First-principles data

interfacial Zn_Ge or Zn_Si defect in the Si0.5Ge0.5/Si(110) heterostructure, 2D concentration of 1.19×10¹⁴ atoms per cm² / DFT-r2SCAN (remark: the alloy is an ordered stand-in) / ΔE vs. main interface site (Si site, Si interior): 0.43 eV / E(Si site, 5th atomic layer of Si) − E(main interface site): 0.43 eV / relative energy (Si site in the 3rd Si atomic layer vs. main interface site): 0.40 eV / energy change on moving the impurity from the main interface site to a substitutional site in the first silicon atomic layer: 0.23 eV / site energy w.r.t. the main interface site (substituting for Ge, 1st Si0.5Ge0.5 atomic layer): 0.11 eV / site energy w.r.t. the main interface site (substituting for Si, 1st Si0.5Ge0.5 atomic layer): 0.13 eV
Ge(111)/Y3Ge5(0001) heterointerface with Si atoms occupying Ge sites, 2D concentration of 1.2×10¹⁴ atoms per cm² / DFT-HSE06 (remark: an idealized interface; the same calculation in r2SCAN failed its lab check) / ΔE vs. main interface site (Ge site, Ge interior): 0.01 eV / relative energy (Ge site in the 3rd Ge atomic layer vs. main interface site): 0.00 eV / dopant energy on the Ge lattice site in the second Ge atomic layer from the interface, relative to the primary interface site: 0.02 eV / energy difference ΔE (Ge site in the bulk-like region of Y3Ge5 minus main interfacial site): 0.01 eV
C49-TiSi2(131)/Si(111):Co_Ti, interface site, 2D concentration of 1.3×10¹⁴ atoms per cm² / DFT-HSE06 (remark: another sort of site lies lower; a nearly equal site gives another shift; an idealized interface; the same calculation in r2SCAN failed its lab check) / E(X_Ti, first atomic layer of C49-TiSi2) − E(X, main interface site): 0.00 eV / E_rel of the interface interstitial vs. the main interface site: -0.62 eV / segregation-profile energy at the Ti site in the bulk-like region of C49-TiSi2, zero at the main interface site: 1.45 eV
Al_Si at the TiN(111)/Si(111) interface, 2D concentration of 1.95×10¹⁴ atoms per cm² / DFT-r2SCAN (remark: a lone dopant may differ; an idealized interface; this method failed its lab check) / ΔE vs. main interface site (Si site, Si interior): 1.20 eV / relative energy ΔE (Si site, Si atomic layer 6, main interface site = 0): 1.00 eV / relative energy (Si site in the 3rd Si atomic layer vs. main interface site): 0.30 eV / energy change on moving the impurity from the main interface site to a substitutional site in the first silicon atomic layer: 0.67 eV / dopant energy on the Si lattice site in the second Si atomic layer from the interface, relative to the primary interface site: 0.00 eV
C_Si at the CoSi2(110)/Si(110) interface, 2D concentration of 1.59×10¹⁴ atoms per cm² / DFT-r2SCAN (remark: another sort of site lies lower; the contact is strongly strained; a lone dopant may differ; an idealized interface; this method failed its lab check) / energy difference ΔE (Si site in the bulk-like region of CoSi2 minus main interfacial site): 2.18 eV / energy difference ΔE (Co site in the bulk-like region of CoSi2 minus main interfacial site): 0.95 eV
hydrogen interstitial at the Ti5Si3(0001)/Si(111) interface, 2D concentration of 1.95×10¹⁴ atoms per cm² / DFT-r2SCAN (remark: the contact is strongly strained; an idealized interface; this method failed its lab check) / E_rel of an interstitial in bulk Si vs. the main interface site: 1.68 eV / E_rel of the interface interstitial vs. the main interface site: 0.00 eV / relative energy of an interstitial in the bulk of Ti5Si3 (main interface site as zero): -0.53 eV
Te in place of Ge at the interface of GaAs on Ge(001), 1.55×10¹⁴ per cm² / DFT-r2SCAN / ΔE vs. main interface site (Ge site, Ge interior): 0.19 eV / energy change on moving the dopant from the main interface site to the Ge lattice site in the seventh atomic layer on the Ge side: 0.18 eV / relative energy (Ge site in the 3rd Ge atomic layer vs. main interface site): 0.16 eV / dopant energy on the Ge lattice site in the second Ge atomic layer from the interface, relative to the primary interface site: 0.00 eV
In_Si at the TiN(001)/Si(001) interface, 2D concentration of 1.35×10¹⁴ atoms per cm² / DFT-r2SCAN (remark: an idealized interface; this method failed its lab check) / ΔE vs. main interface site (Si site, Si interior): 1.70 eV / energy change on moving the dopant from the main interface site to the Si lattice site in the seventh atomic layer on the Si side: 1.64 eV / relative energy (Si site in the 3rd Si atomic layer vs. main interface site): 0.95 eV / dopant energy on the Si lattice site in the second Si atomic layer from the interface, relative to the primary interface site: 0.74 eV / energy change on moving the impurity from the main interface site to a substitutional site in the first silicon atomic layer: 0.00 eV
Se substituting for Ge or Si at the CoSi2(001)/Si0.5Ge0.5(001) interface, 2D concentration of 1.62×10¹⁴ atoms per cm² / DFT-r2SCAN (remark: the contact is strongly strained; a lone dopant may differ; an idealized interface; this method failed its lab check) / energy difference ΔE (Si site in the 2nd CoSi2 atomic plane minus main interfacial site): 0.40 eV / energy difference ΔE (Co site in the bulk-like region of CoSi2 minus main interfacial site): 1.07 eV / energy difference ΔE (Si site in the bulk-like region of CoSi2 minus main interfacial site): 1.13 eV
interstitial H at the CoSi2(001)/Si0.5Ge0.5(001) interface, 2D concentration of 1.62×10¹⁴ atoms per cm² / DFT-r2SCAN (remark: a nearly equal site gives another shift; the contact is strongly strained; an idealized interface; this method failed its lab check) / relative energy of an interstitial in the bulk of Si0.5Ge0.5 (main interface site as zero): 1.12 eV / E_rel of the interface interstitial vs. the main interface site: 0.00 eV / relative energy of an interstitial in the bulk of CoSi2 (main interface site as zero): -0.04 eV
O as an interstitial at the interface of NiGe(101) on Ge(111), 1.79×10¹⁴ per cm² / DFT-HSE06 (remark: another sort of site lies lower; an idealized interface; the same calculation in r2SCAN failed its lab check) / E_rel of an interstitial in bulk Ge vs. the main interface site: 0.65 eV / site energy w.r.t. the main interface site (substituting for Ge, 1st NiGe atomic layer): -0.19 eV / E_rel of the interface interstitial vs. the main interface site: 0.00 eV / relative energy of an interstitial in the bulk of NiGe (main interface site as zero): 2.02 eV
Te replacing Ge or Si at the interface between Ge and the Si(111) substrate, 2D concentration of 1.95×10¹⁴ atoms per cm² / DFT-r2SCAN / ΔE vs. main interface site (Ge site, Ge interior): 0.25 eV